- the reaction CH2CHCH* → CH2CHC* + H* on Pt(111): harmonic transition-state theory on RPBE//rev-vdW-DF2 log10 of the forward rate constant in s⁻¹ (200 °C) 8.1, log10 of the forward rate constant in s⁻¹ (300 °C) 9.0, log10 of the forward rate constant in s⁻¹ (400 °C) 9.7, log10 of the backward rate constant in s⁻¹ (300 °C, per site at unit coverages) 7.5
- reaction C2H5* → CH3* + CH2* on Al/Cu-terminated η2-CuAl(001) (axes b < c < a): harmonic transition-state theory on rev-vdW-DF2 (remark: this method missed its lab check on barriers) log10 of the forward rate constant in s⁻¹ (200 °C) -11.0, log10 of the forward rate constant in s⁻¹ (300 °C) -6.8, log10 of the forward rate constant in s⁻¹ (400 °C) -3.9, log10 of the backward rate constant in s⁻¹ (300 °C, per site at unit coverages) -7.4